Simulation summary

Calculations on BaIr2In2 (space group I4/mmm) with DFT-r2SCAN yield a resistivity times mean free path along worst axis of 21.9 ×10⁻¹⁶ Ω m².
Calculations on the Mössbauer signal from 119Sn nuclei in BaSn2Sb2 (space group I4/mmm) with r²SCAN+rVV10 yield an isomer shift against CaSnO3 or SnO2 (Sn) of 2.46 mm/s, a quadrupole splitting (Sn) of 0.95 mm/s, a field gradient Vzz (Sn) of -11.5 ×10²¹ V/m² and a field gradient's asymmetry (Sn) of 0.00.
Calculations on KYCu2O4 (space group P4/mmm) with DFT-r2SCAN yield a volume of 13.0 Å³/atom.
With DFT-r2SCAN, we obtain for Mg4Pt2InGe (space group P-6m2) a permittivity at 633 nm (ε1) of -4.3 and a permittivity at 633 nm (ε2) of 21.
With r²SCAN+rVV10, we obtain for Ta2TeSe2 (space group C2/m) an interband ε2 (3 eV) of 6.6 and an interband ε2 (5 eV) of 10.
With DFT-r2SCAN, we obtain for Ca4P6N12S (space group I-43m) an electron density of states mass of 0.54 m_e, an effective density of conduction states at 300 K of 9.9e+18 per cm³, a distance to the next conduction band of 0.24 eV, a hole mass of 3.0 m_e, a hole density of states mass of 5.5 m_e and an effective density of valence states at 300 K of 3.2e+20 per cm³.
With DFT-r2SCAN, we obtain for Li2Mg2PdCuSn2 (space group P-4m2) an electrons per atom (filled shells, Sn 5p) of 3.9 and a band centre from the Fermi level (filled shells, Sn 5p) of -3.01 eV.
Calculations on HgV2Cl4 (space group C2/m) with r²SCAN+U+rVV10 yield a mean Bader charge (Hg) of 0.02 e, a mean Bader charge (V) of 1.43 e and a mean Bader charge (Cl) of -0.72 e.
With DFT-r2SCAN, we obtain for Li9Ge4 (space group Cmcm) an interband ε2 (0.5 eV) of 29, an interband ε2 (0.75 eV) of 28, an interband ε2 (1 eV) of 14, an interband ε2 (1.25 eV) of 8.9, an interband ε2 (1.5 eV) of 11 and an interband ε2 (2 eV) of 7.4.
With DFT-r2SCAN, we obtain for La2Mg4PdCu (space group Amm2) an elastic constant (C44) of 27.0 GPa, an elastic constant (C55) of 30.2 GPa and an elastic constant (C66) of 48.3 GPa.
With DFT-r2SCAN, we obtain for Heusler Ir2MnAl a wavelength (dip in reflectance) of 500 nm and a reflectance (dip in reflectance) of 47 %.
With r²SCAN+rVV10, we obtain for RbPd2Te3 (space group R-3m) an electrons per atom (filled shells, Rb 4p) of 6.0, a band centre from the valence band top (filled shells, Rb 4p) of -11.56 eV, an electrons per atom (filled shells, Pd 4d) of 9.3, a band centre from the valence band top (filled shells, Pd 4d) of -2.99 eV, an electrons per atom (filled shells, Te 5s) of 1.8 and a band centre from the valence band top (filled shells, Te 5s) of -11.19 eV.
Calculations on HfTi5Zn6 (space group Immm) with DFT-r2SCAN yield a states at the Fermi level per eV per atom of its element (Hf 5d) of 0.26, a states at the Fermi level per eV per atom of its element (Ti 3d) of 0.51 and a states at the Fermi level per eV per atom of its element (Zn 3d) of 0.007.
With DFT-r2SCAN, we obtain for Mg2Zr5O12 (space group P-1) an elastic constant (C45) of -15.2 GPa, an elastic constant (C46) of -8.1 GPa and an elastic constant (C56) of -3.3 GPa.
Calculations on AgCuInGaTe4 (space group I-4) with r²SCAN with spin–orbit coupling yield a valence split off energy of 0.57 eV, a valence spin splitting of 2 meV, a valence spin splitting coefficient α of 0.20 eV Å, a conduction spin splitting of 0.00 meV and a conduction spin splitting coefficient α of 0.11 eV Å.
With r²SCAN+U, we obtain for Ag2CuRhO4 (space group P2/m) a resistivity times mean free path along worst axis of 49.0 ×10⁻¹⁶ Ω m² and a spin polarisation of current of 99 %.